Computed values

ordered Ge0.75Sn0.25O2 in No. 12; r2SCAN; me* 0.24 m_e
TiSi3O8 in No. 160; LDA (remark: doubtful: the result may have an error that comes from the set-up or the analysis); me* 4.48 m_e
CdPbO2 in P4/nmm; r2SCAN+rVV10; me* 0.47 m_e
TiSiO4 in No. 65; SCAN; me* 0.91 m_e